First-principles data

Compound  Symmetry  Theory  Result
AgSc₄Zr  P4/mmm, No. 123  rMS-RPBEl  mean atomic volume 24 Å3/atom
ordered Zn₀.₅Cd₀.₅Sb₂  Pc, No. 7  HSE06  formation energy per atom -0.1 eV per atom
CFO₃Rb₃  P6₃/m, No. 176  PBEsol  formation energy per atom -2.0 eV per atom
As₃B₂In₃P₂  R3m, No. 160  r2SCAN  mean atomic volume 21 Å3/atom